First-principles data

With r2SCAN+SOC, we obtain for a Se atom occupying a S lattice site (Se(S)) in PtPS (space group P2₁3) (1 out of 16) a density of states N(E) averaged over approximately EF ± 0.4 eV of 0.466 states/eV per atom.
Calculations on In substituting for Zn in BaLaAu2Zn2 (space group P-3m1) (1 in 8) with AM05 yield a density of states N(E) averaged over approximately EF ± 0.4 eV of 0.712 states/eV per atom.
Calculations on YbBi₂O₄Cl (space group P4/mmm) with r²SCAN yield a density of states N(E) averaged over approximately EF ± 0.4 eV of 0.429 states/eV per atom.
With HISS, we obtain for a neutral Ti vacancy (site 2 of 2) in Ti3Ir2NiInAl2 (space group Amm2) (27-atom cell) a density of states N(E) averaged over approximately EF ± 0.4 eV of 0.426 states/eV per atom.